Simulation summary

In₂Ge₂O₇(010)/MgPdF₆(213̄2̄) interface; r2SCAN+rVV10; ideal work of separation (W_sep): 0.602 J m-2; shortest distance across the interface: 1.99 Å; interface dipole barrier: -0.766 eV